Simulation summary

When AlTl3HgMg5 (space group #99) (wavelength: 800, thickness: 10) is calculated with PBE, the C* value in CIELAB colour space is 3, the flat-surface solar absorptance is 14 %, the luminous transmittance T_lum at a film thickness of 10 nm is 17 % and the spectral bandwidth of optical hyperbolicity is 0.00 eV.
We ran PBEsol on Pt2LiB2 (space group #139) (wavelength: 633, thickness: 10) and found that its C* value in CIELAB colour space is 4, its flat-surface solar absorptance is 50 %, its light transmittance τv of a layer of thickness 10 nm under daylight illumination is 29 %, its spectral bandwidth of optical hyperbolicity is 0.00 eV and its reflectance contrast between polarisations at 633 nm is 0 points.
We ran r2SCAN on AuPdNb6 (space group #200) (wavelength: 633, thickness: 10) and found that its C* value in CIELAB colour space is 1, its flat-surface solar absorptance is 31 %, its light transmittance τv of a layer of thickness 10 nm under daylight illumination is 12 %, its spectral bandwidth of optical hyperbolicity is 0.00 eV, its reflectance contrast between polarisations at 633 nm is 0 points and its spectrally averaged (400–700 nm) volume-normalised absorption of a small nanosphere in water is 9.5 μm² per μm³.
When ZnAu4Sr (space group #65) (wavelength: 827, thickness: 10) is calculated with r2SCAN+rVV10, the C* value in CIELAB colour space is 15, the flat-surface solar absorptance is 25 %, the light transmittance τv of a layer of thickness 10 nm under daylight illumination is 48 %, the spectral bandwidth of optical hyperbolicity is 0.00 eV and the reflectance contrast between polarisations at 827 nm is 20 points.